Simulation summary

- orthorhombic Ca2CdBi2 [Cmc2_1, #36]: MACE-MPA-0 (machine-learned potential) lowest q = 0 optical phonon frequency ν_opt (minus sign if imaginary) 35.38 1/cm
- tetragonal PbClI(100) slab [P4/nmm, #129], slab thickness = 14.2 Å: HISS+SOC conduction band minimum below the vacuum level 4.19 eV